First-principles data

Calculations on the reaction In(CO)2* + 3 F* → In vacancy + InF3(CO)2(g) at a top In atom (originally bonded to 6 F) on InF$_{3}$(01$\bar{1}$2) facet (in-plane supercell area: 1.17 nm2) with rev-vdW-DF2//r²SCAN+rVV10 (remark: not checked against measurements; a state may be metastable) yield a desorption energy of the etch product of 2.77 eV. With r²SCAN with HSE06 band edges + a hydrogenic model with r²SCAN's band mass, we obtain for a bromine substitutional on oxygen ($\mathrm{Br_{O}}$) in MgO [Fm$\bar{3}$m, no. 225] (remark: the host's gap may be too narrow; this method missed its lab check) a transition level above valence band (+1/0) of 6.49 eV and a transition level below conduction band (+1/0) of 0.05 eV.